First-principles data

bare Ru(0001), surface Ru atom (bonded to 9 Ru, and to Cl and Al of the adsorbate; level with the adsorbate-free surface's top heavy atom; one of 2 alike) beside intact adsorbed AlMeCl2, coverage 0.99 per nm² / r2SCAN+rVV10 (remark: at best metastable, as a reacted form is lower) / shortest Ru–Ru bond 2.59 Å / upper end of the Ru–Ru bond-length range 2.77 Å / length of the Ru-Cl bond to the adsorbed species 2.46 Å / length of the Ru-Al bond to the adsorbed species 2.89 Å